Computed values

| compound | symmetry | system | method | remark | result |
|---|---|---|---|---|---|
| gaseous FeI2(CO)2 | - | name: dicarbonyldiiodoiron | ωB97M-V//ωB97X-D3(BJ) | - | Fe 3d share of the extra electron's orbital in the relaxed anion 64 %; I 5p share of the extra electron's orbital in the relaxed anion 14 %; C 2p share of the extra electron's orbital in the relaxed anion 12 %; O 2p share of the extra electron's orbital in the relaxed anion 7 %; root-mean-square radius of the extra electron's orbital in the relaxed anion 1.7 Å |
| V substituting for S in a free-standing 2H-WS2 monolayer | - | - | rev-vdW-DF2 | a lower bound, as the guest's own compounds aren't counted; not checked against measurements | formation energy when neutral (W-rich, with V from bcc V) 3.17 eV; formation energy when neutral (S-rich, with V from bcc V) 4.42 eV |
| HF/m-ZrO2(-111) at a coverage of 10.5 HF per nm², starting from the clean surface | - | removal of one surface atom as ZrF4(g), surface unit cell of 1.33 nm² | r²SCAN+rVV10 | not checked against measurements; a rebuilt layer, which a real surface needn't reach; an upper bound | removal energy (at the easiest site found, with any ligands taken from the surface) 3.05 eV |
| alpha-Al2O3 | R-3c | Cu on Al's site, neutral, 2 unpaired electrons, 1e20 defects/cm³ | HSE06 (partly with r²SCAN force constants) + T-matrix and Boltzmann transport | the same calculation in r2SCAN missed its lab check; leaves out scattering by the defect's spin or reorientation | lattice thermal conductivity at 300 K (perpendicular to c) 32.9 W/(m K); lattice thermal conductivity at 300 K (along c) 34.1 W/(m K) |